We ran r2SCAN shifted to the HSE06 gap on Ag2InF5 in Cmcm and found that its onset of direct absorption at 1 per μm is 3.48 eV, its computed onset above band gap is 0.48 eV, its onset of direct absorption at 10 per μm is 5.96 eV, its direct absorption at 589 nm is 0.00 per μm and its efficiency of an ideal solar cell 0.5 μm thick by direct absorption is 1.2 %. When Mg4InGa in C2/m is calculated with r2SCAN meta-GGA, the shear modulus is 19.1 GPa, the Young's modulus is 50.5 GPa, the Poisson ratio is 0.32, the density is 3.68 g/cm³, the hydrostatic bulk modulus is 46.7 GPa and the universal anisotropy index is 0.14. We ran r2SCAN+rVV10 on BeBrF in P21/c and found that its electron mass within layers is 0.42 m_e, its electron density of states mass is 0.43 m_e, its effective density of conduction states at 300 K is 7e+18 per cm³, its distance to the next conduction band is 0.85 eV, its hole mass is 3.3 m_e and its hole mass within layers is 2.2 m_e. We ran r2SCAN meta-GGA on NiPt8Cu2 in C2/m and found that its plasma frequency is 3.17 eV, its rms Fermi velocity is 2.28 ×10⁵ m/s, its resistivity times mean free path is 13.6 ×10⁻¹⁶ Ω m², its lowest plasma frequency is 2.90 eV, its highest plasma frequency is 3.36 eV and its resistivity times mean free path along best axis is 11.7 ×10⁻¹⁶ Ω m². When RbTlNpBr6 in P-31c is calculated with r2SCAN+rVV10, the electron mass (in the ab plane) is 12 m_e and the electron mass (along c) is 20 m_e. We ran r2SCAN+rVV10 on C9H14AgN5S3 in P63/m and found that its mean electron mass is 1.20 m_e. We ran r2SCAN+rVV10 on C3H5N4NaO6 in P21/c and found that its computed least direct gap is 3.73 eV. When Cu4Ag3Au2 in C2/m is calculated with r2SCAN meta-GGA, the interband ε2 (3 eV) is 6.0 and the interband ε2 (5 eV) is 4.6.